First-principles data

Task: estimate the DFT-PBEsol result for the band of the rock of CH3 bonded to C (mixed with the skeletal bend at CH bonded to two C and O; the 5th highest in wavenumber of 5 such; 2 modes per cell) at the reacting site after the step O-H* + Hf(OiPr)4 → O-Hf(OiPr)3* + iPrOH on α-cristobalite SiO2(101) with 4.9 single silanols per nm² (1.6 nm² cell) (remark: not checked against measurements; another conformer than in r2SCAN+rVV10; the product may have lower forms; less sure, as it couples to atoms that were held; rough, from few k-points).
Answer: IR band intensity per simulation cell (sum over both field directions parallel to the surface) 17 km/mol